First-principles data

crystal  symmetry  case  method  remark  result
In2Ag4Ca3  C2/m  uniaxial [100] strain of +2.4%  OFR2  -  density of electronic states g(E) within roughly 0.2 eV on either side of the Fermi level 0.567 states/eV per atom
Nb2GaC MAX phase  P63/mmc  +2.4% uniaxial strain along [11-20], other dimensions held  hybrid DFT (HSE06)  -  density of electronic states g(E) within roughly 0.2 eV on either side of the Fermi level 0.354 states/eV per atom; E(ε) − E(0) 8.139 meV per atom; uniaxial normal stress (compression negative) 7.229 GPa
Cu3AsS2Se2  Fmm2  biaxially strained by +0.8% in the (100) plane  DFT (r2SCAN)  -  density of electronic states g(E) within roughly 0.2 eV on either side of the Fermi level 0.183 states/eV per atom; E(ε) − E(0) 0.990 meV per atom; average in-plane normal stress (+ tensile, − compressive) 1.103 GPa
SnCo5As2  Immm  -  HSE12s  -  density of electronic states g(E) within roughly 0.2 eV on either side of the Fermi level 0.189 states/eV per atom; spin polarization near E_F 54.50 %; highest spin magnetic moment among all atomic sites 2.488 μ_B
AlIn2TiO6  R3  biaxially strained by +2% in the (0001) plane  r2SCAN-L  -  density of electronic states g(E) within roughly 0.2 eV on either side of the Fermi level 0.429 states/eV per atom; spin polarization near E_F 91.34 %; highest spin magnetic moment among all atomic sites 0.708 μ_B
Pt4Ta3  I4/mmm  -  DFT (r2SCAN)  -  density of electronic states g(E) within roughly 0.2 eV on either side of the Fermi level 0.449 states/eV per atom
PtSnS3Te  P3m1  uniaxial [11-20] strain of -0.8%  rev-vdW-DF2  -  density of electronic states g(E) within roughly 0.2 eV on either side of the Fermi level 0.403 states/eV per atom; E(ε) − E(0) 0.296 meV per atom; uniaxial normal stress (compression negative) -0.594 GPa
Sc4GaC2Pb  P-6m2  -  WC  -  density of electronic states g(E) within roughly 0.2 eV on either side of the Fermi level 0.341 states/eV per atom
Ba2HfBiO6  R-3  -  DFT (LDA)  -  density of electronic states g(E) within roughly 0.2 eV on either side of the Fermi level 0.249 states/eV per atom
Bi2LuY  P4/mmm  cell parameters taken from YUBi2  hybrid DFT (HSE06)  -  density of electronic states g(E) within roughly 0.2 eV on either side of the Fermi level 0.078 states/eV per atom
Ti2HfN  Cmc2_1  -  DFT (r2SCAN)  -  density of electronic states g(E) within roughly 0.2 eV on either side of the Fermi level 0.594 states/eV per atom
RbCu4Bi3  P4/mmm  -  r2SCAN+D3(BJ)  doubtful  density of electronic states g(E) within roughly 0.2 eV on either side of the Fermi level 0.260 states/eV per atom
Sc4SiGeSe2  P2/m  on the lattice of Sc4SiGeS2  DFT (PBEsol)  -  density of electronic states g(E) within roughly 0.2 eV on either side of the Fermi level 0.267 states/eV per atom
Al3Mo2  I4/mmm  -  DFT (r2SCAN)  doubtful  density of electronic states g(E) within roughly 0.2 eV on either side of the Fermi level 0.459 states/eV per atom
Cu2V  Immm  -  DFT (PBEsol)  -  density of electronic states g(E) within roughly 0.2 eV on either side of the Fermi level 0.751 states/eV per atom; average electron speed at the Fermi level 2.573 10⁵ m/s
Ti2GaN  R-3m  -  optB88-vdW  -  density of electronic states g(E) within roughly 0.2 eV on either side of the Fermi level 0.461 states/eV per atom; average electron speed at the Fermi level 2.959 10⁵ m/s